formula	case	functional	remark	result
V_O near the SiO2/4H-SiC interface, polar (0001) and (000-1) faces	3.1 Å into the amorphous SiO2 from interface 1, the Si face, (0001), of 4H-SiC against SiO2, total charge 0, reaction: Si-Si + HF → Si-F + H-Si	r2SCAN	one path at one site in one model; not checked against measurements	initial-state energy relative to the isolated neutral site and gas-phase HF 0.24 eV; TS energy referenced to the separated reactants, neutral site and gas-phase HF 0.81 eV; ΔE_FS vs. neutral site + HF(g) -1.65 eV
a regular Si-N bond near the interface of Si3N4 on Si(001)	0.5 Å into the Si from interface 1, total charge 0, reaction: among the atoms of Si-N + HF, a step that breaks F-H and forms Si-F and N-H	r2SCAN	one path at one site in one model; not checked against measurements	initial-state energy relative to the isolated neutral site and gas-phase HF -0.05 eV; ΔE_FS vs. neutral site + HF(g) -0.19 eV
regular Hf-O bond near the interface of amorphous HfO2 on monolayer WS2	2.2 Å into the amorphous HfO2 from interface 1, total charge 0, reaction: Hf-O + HF → Hf-F + H-O	HISS	one path at one site in one model; the start was held apart, and is no minimum; not checked against measurements	initial-state energy relative to the isolated neutral site and gas-phase HF 0.49 eV